Computed values

- Ga3BP4 (space group P-43m): GGA-PBEsol (remark: doubtful) low-frequency dielectric constant 12.7
- Ca<sub>3</sub>NSb (space group Pm-3m, #221): LDA (remark: without LO-TO splitting) highest optical phonon frequency at Γ 329 cm^-1
- BGaP<sub>2</sub> (space group P3m1, #156): PBEsol+D3 volume 15.6 A^3/atom
- AgAl<sub>3</sub>PtRh (space group P4mm, #99): PET-OMat-S (machine-learned potential) Voigt–Reuss–Hill shear modulus 34.22 GPa, Young's modulus (Voigt–Reuss–Hill average) 94.84 GPa, elastic stiffness constant C<sub>11</sub> 160.6 GPa, elastic stiffness constant C<sub>12</sub> 146.8 GPa, elastic stiffness constant C<sub>13</sub> 118.9 GPa, elastic stiffness constant C<sub>33</sub> 158.4 GPa